| compound | symmetry | case | theory | electronic density of states near the Fermi level (within about 0.2 eV) [states/eV per atom] |
|---|---|---|---|---|
| intermetallic Ru3PtPdNi | Pmm2, #25 | under biaxial strain of +2% in the (001) plane | LDA | 1.555 |